Computed values

At the PBEsol level, Fe3Co8Pd [P2/m] (+2% biaxial strain in the (010) plane) shows an electronic DOS in a window of about ±0.4 eV centered on the Fermi energy of 1.112 states/eV per atom, a spin polarization P close to the Fermi level of -50.22 %, a largest local spin magnetic moment μ_spin of 2.640 μB, an energy relative to the unstrained structure of 5.836 meV per atom and a mean in-plane normal stress in the tension-positive convention of 3.848 GPa.
According to SevenNet-l3i5 (machine-learned potential), Sn2GeSi5 [Pm] (+4.5% biaxial strain in the (100) plane) has an energy relative to the unstrained structure of 35.63 meV per atom and a mean in-plane normal stress in the tension-positive convention of 5.026 GPa.
According to PBEsol, PbCuO₂ [P4mm] (3 GPa) has an average Fermi velocity of 4.469 10⁵ m/s.
According to PET-OMAD-S (machine-learned potential), GeS [R3m] (remark: without LO-TO splitting) has a top zone-centre optical mode of 177 cm^-1.